DFT results

- NiPd(0 0 1) (Pmmn), 10.8 Å thin film: DFT (PBE) mean nearest-neighbour (NN) spacing 2.534 Å, slab thickness between the outermost nuclei 9.220 Å, shortest interatomic distance 2.504 Å
- ScY(11-20) (P-6m2), 5.2 Å thin film: DFT (PBEsol) mean nearest-neighbour (NN) spacing 3.176 Å, slab thickness between the outermost nuclei 3.443 Å, shortest interatomic distance 3.083 Å
- Zn2STe (P3m1), (11-20) surface, 6.1 Å film: DFT (PBEsol) mean nearest-neighbour (NN) spacing 2.349 Å, slab thickness between the outermost nuclei 4.678 Å, shortest interatomic distance 2.244 Å
- C54 titanium disilicide(0 0 1), 10.7 Å thin film: DFT (PBE) mean nearest-neighbour (NN) spacing 2.527 Å, slab thickness between the outermost nuclei 8.578 Å, shortest interatomic distance 2.501 Å
- VTi₃CN(1 0 0) (Imm2), 4.1 Å thin film: DFT (PBE) mean nearest-neighbour (NN) spacing 2.042 Å, slab thickness between the outermost nuclei 2.601 Å, shortest interatomic distance 1.975 Å
- MoP (P63/mmc), (11-20) surface, 6.4 Å film: DFT (PBEsol) mean nearest-neighbour (NN) spacing 2.361 Å, slab thickness between the outermost nuclei 5.119 Å, shortest interatomic distance 2.304 Å
- cristobalite silica(0 0 1) (P4₁2₁2), 10.3 Å thin film: DFT (LDA) mean nearest-neighbour (NN) spacing 1.590 Å, slab thickness between the outermost nuclei 9.163 Å, shortest interatomic distance 1.519 Å
- Sn₃TaSe₈ (C2/m), 2D form, number of layers: 1: r²SCAN+D3(BJ) mean nearest-neighbour (NN) spacing 2.646 Å, z_max − z_min of the atomic positions 3.163 Å, unit-cell parameter a 6.639 Å, unit-cell edge length b 7.592 Å